gas-phase ligand exchange Ta((CH3)3CN)(N(CH3)2)3 + SiH2I2 → Ta((CH3)3CN)(N(CH3)2)2I + SiH2IN(CH3)2; ωB97X-D3(BJ); Ta-I distance (new bond, first product): 2.68 Å; Mayer bond order between the newly bonded Ta and I atoms in the first product: 1.00; net atomic charge of Ta in the first product by Hirshfeld partitioning: 0.58 e; Si-N bond length in the second product (bond formed by the reaction): 1.70 Å; BO_Mayer(Si–N) of the new bond in product 2: 1.20; Hirshfeld atomic charge of Si in the second reaction product: 0.32 e
gas-phase conversion of Ta(NH₂)₂I₃ to Ta(NH₂)₃I₂ via protonolysis by NH₃ with release of HI; ωB97X-D3(BJ); Ta–I bond distance (reacting bond, first reactant): 2.67 Å; Mayer bond order in reactant 1 of the Ta–I bond involved in the reaction: 1.06; q_Hirshfeld(Ta) in the first reactant: 0.54 e; length of the reacting H–N bond in the second reactant: 1.01 Å; BO_Mayer(H–N) of the reacting bond in reactant 2: 1.00